Calculated properties

Al6P5Sb in Pmm2
functional: HSE06@PBE
calculated E_gap: 1.10 eV

YGe3 in Cmcm, (001) face, thickness t = 7.8 Å
functional: PBEsol
density of states within about 0.2 eV of the Fermi energy: 0.447 states/eV per atom